DFT results

crystal, space group, case, functional, remark, result
Cu4GaTe5, "R3m, rhombohedral", -, PET-OMAD-S (machine-learned potential), -, volume 25.5 Å³/atom
(110) TiTa2NbC4 surface, "P4mm, tetragonal", 11.0 Å film, r2SCAN+SOC, -, work function 3.58 eV
(010) Hf2PtAu surface, "P21/m, monoclinic", 8.7 Å film, DFT-LDA, doubtful: it includes the strain energy of another functional's geometry, surface energy 2.36 J/m2
Th3P4-type Np3As4, -, "Ti_{Np}, 16.7% Ti", DFT (PBEsol), -, density of states within about 0.4 eV of the Fermi level 2.138 states/eV per atom; spin polarisation near the Fermi level 82.87 %; net spin moment of the cell 15.34 μB; largest spin moment on one atom 2.968 μB